Computed values

crystal; space group; system; functional; density of states at the Fermi level [states/(eV atom)]
PdSi; Pnma; freestanding 0.52 nm (010) film, 3-layer slab; DFT-r2SCAN; 0.333